DFT results

a-InGaO (In:Ga = 2:1), O atom (bonded to 3 In and 1 Ga; 2.84 Å from the defect) at an O vacancy holding two H (charge 0; as two H on metals; the missing O was bonded to 1 In and 2 Ga; nearest metals Ga at 2.0 Å, Ga at 2.1 Å, In at 2.4 Å, In at 2.9 Å and Ga at 3.6 Å) by HSE06 on r2SCAN geometries (remark: such values missed their lab check; a learned potential made the glass) -> oxygen-17 quadrupolar coupling C_Q 1.55 MHz
a-InZnO (In:Zn = 1:5), O atom (neighbours Zn at 1.89 Å (which has 4 O), Zn at 1.95 Å (4 O), Zn at 1.98 Å (4 O), Zn at 2.05 Å (4 O); 3.9 Å from the defect) at an O vacancy (charge +2; the missing O was bonded to 2 In and 2 Zn; nearest metals In at 2.2 Å, Zn at 2.2 Å, In at 2.4 Å, Zn at 2.5 Å and Zn at 3.2 Å) by LAK on r2SCAN geometries (remark: such values missed their lab check; a learned potential made the glass; the structure isn't a minimum in HSE06) -> oxygen-17 quadrupolar coupling C_Q -1.60 MHz, asymmetry parameter η of the electric field gradient tensor 0.80
amorphous In-Ga-Zn-O (In:Ga:Zn = 3:2:1), O atom (bonded to 2 In, 1 Ga and 1 Zn; 2.64 Å from the defect) at an O vacancy (charge +2; the missing O was bonded to 1 In and 2 Ga; nearest metals In at 2.3 Å, Ga at 2.3 Å, Ga at 2.4 Å, In at 2.9 Å and In at 3.4 Å) by r²SCAN (remark: such values missed their lab check; a learned potential made the glass; includes a lasting rearrangement of the glass) -> oxygen-17 quadrupolar coupling C_Q -3.24 MHz, asymmetry parameter η of the electric field gradient tensor 0.62
a-GaZnO (Ga:Zn = 1:1), O atom (bonded to 2 Ga and 1 Zn; 2.49 Å from the defect) at interstitial H (charge +1; as a hydroxyl; nearest metals Zn at 2.4 Å, Ga at 2.4 Å, Zn at 2.4 Å, Ga at 2.6 Å and Zn at 3.0 Å) by r²SCAN (remark: such values missed their lab check; a learned potential made the glass) -> oxygen-17 quadrupolar coupling C_Q 5.57 MHz, asymmetry parameter η of the electric field gradient tensor 0.45